D022 VPt3 (I4/mmm, #139)
functional: optB88-vdW
DOS within ~0.2 eV of EF: 0.895 states/eV per atom
mean Fermi velocity ⟨vF⟩: 3.214 10⁵ m/s
spin polarization ratio near the Fermi energy: 31.63 %
highest spin moment of any atom: 0.693 μ_B
experimental value: VPt3 (phase not stated): ordered moment = 1 μB (for V, 1.7 K, atomically ordered)

Ba4Ca2SnGeTe8 (C2/m, #12), +1.5% shear strain between [001] and [010]
functional: DFT-PBEsol
calculated band gap: 1.3 eV

Ta6CrOsRu4 (Immm, #71), on the lattice of V6CrOsRu4
functional: hybrid DFT (HSE06)
DOS within ~0.4 eV of EF: 0.474 states/eV per atom

TiBi (P2_13, #198), on the lattice of ZrBi
functional: PET-OMAD-S (machine-learned potential)
isotropic shear modulus μ (Hill approximation): 15.37 GPa
E_Hill: 42.06 GPa
elastic constant C11: 95.78 GPa
elastic constant C12: 31.83 GPa
elastic constant C44: 8.96 GPa
isotropic Poisson ratio (VRH): 0.368

ordered IrGa0.2Al0.8 (P4/mmm, #123), +1.5% shear strain between [110] and [001]
functional: HSE12s
calculated band gap: 0.0 eV

Ag3TlZrS4 (P-43m, #215), +0.5% biaxial strain in the (001) plane
functional: LAK
calculated minimum direct energy gap: 2.834 eV

HfTi2Cr2N5 (R3m, #160), R3m order with 10% unlike pairs
functional: hybrid DFT (HSE06)
remark: not the ground state
highest spin moment of any atom: 2.625 μ_B

rhombohedral BFO (R3c, #161), +5.4% shear strain between [1-100] and [11-20]
functional: r²SCAN+rVV10
magnetic moment per atom: 0.0 Bohr magnetons per atom
experimental value: BiFeO3 (perovskite): saturation moment per atom = 0.01 μB (in a saturating field, 5 K, weak ferromagnetism of canted antiferromagnet, epitaxial film, SQUID magnetometry)

Ba2SrHgO4 (P2/m, #10)
functional: DFT-PBEsol
formation energy per atom: -2.1 eV per atom

Al5NAs2Bi2 (R3m, #160)
functional: N12
formation energy per atom: 0.1 eV per atom

Sc2Pb3Ge (Pm, #6)
functional: PET-OMat-S (machine-learned potential)
isotropic shear modulus μ (Hill approximation): 24.79 GPa
E_Hill: 64.71 GPa
isotropic Poisson ratio (VRH): 0.305
polycrystalline longitudinal elastic wave velocity vl: 3.164 km s⁻¹
speed of sound (shear waves, polycrystal): 1.676 km s⁻¹
θD from the mean sound velocity: 191.8 K

TiMn2Se6 (P-3m1)
functional: PBEsol+SOC
DOS within ~0.2 eV of EF: 0.478 states/eV per atom
highest spin moment of any atom: 2.969 μ_B
largest single-atom μ_orb (magnitude): 0.032 μ_B

Sr2ScAuO6 (Fm-3m, #225)
functional: PBEsol0
calculated minimum direct energy gap: 3.933 eV

NiAl2 (C2/m, #12), -0.75% biaxial strain in the (100) plane
functional: DFT (LDA)
DOS within ~0.2 eV of EF: 0.419 states/eV per atom
energy relative to the unstrained structure: 1.125 meV atom⁻¹
mean in-plane normal stress in the tension-positive convention: -1.762 GPa

RhCo3Ag3Cu (P-4m2, #115)
functional: LAK
magnetic moment per atom: 0.8 Bohr magnetons per atom

Cu2MoI6 (R-3)
functional: PBEsol+DMFT
long-time d-shell moment in the paramagnet (maximum over sites): 2.410 μ_B
largest instantaneous d-shell magnetic moment: 2.814 μ_B

K2TaSBr5 (I4mm, #107)
functional: hybrid DFT (HSE06)
volume per atom: 33 Å³/atom

K2CaI4 (I4/mmm, #139)
functional: DFT (LDA)
harmonic mean of the directional hole effective masses: 1.157 mₑ

K2HgTiSe4 (I-42m)
functional: DFT (r2SCAN)
bulk modulus B: 25 GPa

TlCrF6 (R-3), -0.75% biaxial strain in the (0001) plane
functional: SOGGA11-X
calculated band gap: 6.1 eV

Rb2InBiI6 (R3)
functional: hybrid DFT (HSE06)
formation energy per atom: -1.0 eV per atom

BaZn2As2 (P-3m1, #164), -1% biaxial strain in the (0001) plane
functional: TPSSh
strong-absorption edge at α = 10 × 10⁴ cm⁻¹: 1.971 eV
reflectance at 589 nm: 40.04 %
n at 589 nm: 4.288
extinction coefficient κ (λ = 589 nm): 0.802
n at 193 nm: 1.433
extinction coefficient κ (λ = 193 nm): 2.461

La2Pd2Tl (P4/mbm, #127), at 3 GPa
functional: DFT-PBEsol
remark: doubtful
DOS within ~0.2 eV of EF: 0.540 states/eV per atom

Zn3Hg5Se4Te4 (P3m1), Cm order with 50% unlike pairs
functional: Stillinger-Weber (force field)
remark: without LO-TO splitting
maximum zone-center phonon frequency (no LO-TO splitting): 290 cm⁻¹